Task: estimate the LAK result for monoclinic ordered Hf0.5Zr0.5N (space group C2/m, monoclinic).
Answer: density of states within about 0.4 eV of the Fermi energy 0.298 states/eV per atom

Q: What does PBEsol give for BiScAlN3 (space group P3m1)?
A: The calculated bandgap is 0.00 eV.

Q: What does r2SCAN+D3(BJ) give for trigonal Al4 C4 Zr1 (space group P-3m1, trigonal)?
A: The density of states within about 0.4 eV of the Fermi energy is 0.104 states/eV per atom.

Task: estimate the PBEsol result for tetragonal Ba2 O6 Sn1 Ti1 (space group P4/mmm, tetragonal) (+2.4% biaxial strain parallel to (001)).
Answer: volume 13.8 A^3/atom

Q: What does HSE06@PBE give for tetragonal Mg1 O2 Sn1 (space group P4mm, tetragonal)?
A: The calculated minimum direct band gap is 2.923 eV.

Q: What does LDA give for rhombohedral ordered In0.4Ga0.6P (space group R3m, rhombohedral)?
A: The electron effective mass is 0.10 m0.

Task: estimate the PBE result for tetragonal Pt2 Si1 (space group I4/mmm, tetragonal) (uniaxial strain ε = +3.6% along [100]).
Answer: density of states within about 0.2 eV of the Fermi energy 0.283 states/eV per atom, Fermi-surface average of v_F 9.422 10⁵ m/s, E_strain 8.730 meV/atom and uniaxial tensile stress (negative in compression) 5.050 GPa

Q: What does PBE give for orthorhombic Br1 Cs1 I5 Rb1 Si1 (space group Imm2, orthorhombic) (+1.6% biaxial strain parallel to (001)) (remark: doubtful)?
A: The reciprocal of the direction-averaged inverse hole effective mass is 0.942 m0.

Task: estimate the rigid-ion Morse (force field) result for CaZn3O4 (space group R3m) (-2.4% uniaxial strain along [11-20]).
Answer: volume 12.5 A^3/atom

Task: estimate the r²SCAN result for orthorhombic La1 O1 S1 (space group Cmce, orthorhombic) (-1.5% biaxial strain parallel to (001)).
Answer: longest La bond length in the first coordination shell 2.419 Å and out-of-plane strain normal to (001) 1.107 %

Q: What does rev-vdW-DF2 give for tetragonal H1 Li1 O1 (space group P4/nmm, tetragonal) (-1% biaxial strain parallel to (001)) (remark: doubtful: the differences between the cells may be largely numerical noise or rounding)?
A: The electron effective mass is 0.69 m0.

Q: What does LDA give for rhombohedral ordered Mg0.5Zn0.5Se (space group R3m, rhombohedral)?
A: The volume is 23.3 A^3/atom.

Task: estimate the PBE result for ZrTaSiGe (space group Pmmm) (on the lattice of TiTaSiGe).
Answer: calculated bandgap 0.00 eV

Task: estimate the PBE result for cubic Bi1 Hf2 K1 O6 (space group Fm-3m, cubic).
Answer: ρ 8.191 g/cc, mean NN distance 2.243 Å, lattice constant a 8.284 Å and average Bi-site bond length (12 nearest neighbors) 2.929 Å

Q: What does MACE-MPA-0 (machine-learned potential) give for NiCuAl (space group P3m1) (remark: without LO-TO splitting)?
A: The highest Γ-point phonon frequency is 310 1/cm.

Measurements on WS2 (P63/mmc) find a band gap of 1.3 eV (single crystal, p-type).
Task: estimate the GFN1-xTB (tight binding) result for 2H-WS2 (space group P6_3/mmc, hexagonal) (remark: doubtful: it relaxed to a cell whose proportions differ from the given one's by over 8%).
Answer: calculated bandgap 1.85 eV